Task: estimate the rev-vdW-DF2 result for rock-salt thorium mononitride.
Answer: formation energy per atom -1.73 eV atom⁻¹
In experiments on it, the formation enthalpy is -93.5 kcal/mol (single crystal, 298 K).

Task: estimate the MACE-MPA-0 (a learned potential that was trained on PBE), at its own relaxed structure and not DFT's result for zinc-blende beryllium sulfide.
Answer: formation energy per atom -1.07 eV atom⁻¹
Experimentally, BeS (F-43m) has a formation enthalpy of -233.9 kJ/mol (298 K).

Q: What does DFT-PBEsol give for C15 LuRh2 (Fd-3m)?
A: The formation energy per atom is -0.73 eV atom⁻¹.

Task: estimate the PBE0 result for B20 rhenium monosilicide.
Answer: formation energy per atom -0.38 eV atom⁻¹
Measurements on it find a formation enthalpy of -52.7 kJ/mol (cubic, 298 K, uncertainty 20.9 kJ/mol).